Calculated properties

Q: What does r²SCAN+rVV10 give for VAsTe4 (C2/m)?
A: The field gradient Vzz (V) is 5.67 ×10²¹ V/m², the field gradient's asymmetry (V) is 0.43, the quadrupole coupling size (V) is 7.13 MHz, the highest NQR line (V) is 1.50 MHz, the field gradient Vzz (As) is -5.55 ×10²¹ V/m² and the field gradient's asymmetry (As) is 0.90.